{"compound": "NiAs-type magnesium telluride", "system": "under biaxial strain of +4.5% in the (0001) plane, other dimensions fixed", "method": "M06-SX", "calculated Eg [eV]": 1.52, "measured": "unstrained MgTe (phase not stated): band gap = 3.5 eV (approximate value)"}
{"compound": "Cd2Mg2CsAs3", "space_group": "Pmmm", "method": "SCAN0", "calculated Eg [eV]": 2.07}